Simulation summary

r²SCAN+rVV10 predicts that an isolated slab with 8 metal-atom layers built from bulk ferroelectric Pca21 HfO2 in the (110) orientation (polar axis c, with 3 × (O added as a peroxide) on each face per 36 Å² cell) (remark: not checked against measurements) has a separation of cation layers 1 and 2 (layer 1 at the face with the higher vacuum level) of 1.606 Å, a separation of cation layers 2 and 3 (layer 1 at the face with the higher vacuum level) of 2.026 Å, a separation of cation layers 3 and 4 (layer 1 at the face with the higher vacuum level) of 1.599 Å, a separation of cation layers 4 and 5 (layer 1 at the face with the higher vacuum level) of 2.031 Å, a separation of cation layers 5 and 6 (layer 1 at the face with the higher vacuum level) of 1.579 Å and a separation of cation layers 6 and 7 (layer 1 at the face with the higher vacuum level) of 2.043 Å.